DFT results

ordered In0.625Al0.375As (Pm), V_As⁰ (site 8 of 8), 32-atom cell
functional: hybrid DFT (HSE06)
calculated max. energy gap near EF: 0.422 eV
calculated E_gap (HOMO-LUMO): 0.000 eV